DFT results

Calculations on bond cleavage in BH3* to yield BH2* and H* on Mo(321) with an acetylacetonate adlayer of 1.8 ligands nm⁻² (1.67 nm² cell, acac: acetylacetonate) with harmonic transition-state theory on optB88-vdW//rev-vdW-DF2 (remark: the same calculation in rev-vdW-DF2 missed its lab check on clean surfaces' barriers; the layer has a lower arrangement that the search missed; any barrier to entering the layer is left out) yield a log10 of the reactive sticking probability at 300 °C, assuming no blocking by the layer of 0.0.
With r²SCAN+rVV10, we obtain for the etch step *Zn + *OH + HF(g) + H2O(g) → *Zn-F + H2O(g) + H2O(g) (HF turning OH into H2O, with H2O as the proton's relay) on hydroxylated wurtzite ZnO(0001), with 5.6 bridging OH per nm² (1.08 nm² cell) (remark: not checked against measurements; a higher saddle may lie on the way; other bonds change too; the polar slab has an unscreened field; the saddle covers only a later part of the step; the saddle covers only part of the step) a transition-state energy relative to the adsorbed products of 0.50 eV.
Calculations on the reaction O-H* + O-InMe(dmp)* → (O)2In(dmp)* + CH4 (later ligand exchange; following O-H* + InMe2(dmp) → O-InMe(dmp)* + CH4; the grafted In is bonded to one O and one OH of the surface; dmp = 3-dimethylaminopropyl) on hydroxylated bixbyite In2O3(111), with 3.4 bridging OH per nm² (1.78 nm² cell) with r²SCAN+rVV10 (remark: this method missed its lab check on barriers; a lower path may exist; may be largely strain) yield a forward activation energy of 1.72 eV and an E_a,rev (from an intermediate) of 0.73 eV.
With HSE06 on r²SCAN geometries, we obtain for an O atom (bonded to 1 In and 3 Zn at 1.92 to 2.30 Å) in amorphous In-Ga-Zn oxide (In:Ga:Zn = 10:1:1) (defect-free, quenched sample 5) (remark: such values missed their lab check; a learned potential made the glass) a C_Q(¹⁷O) of -2.18 MHz.